Calculated properties

With r²SCAN+D3(BJ), we obtain for a neutral missing sulfur atom (site 8 of 9) in ordered Hf₀.₈Zr₀.₂S₁.₈Te₀.₂ (P3m1) (45-atom cell, from the pure elements) a formation energy of 4.01 eV.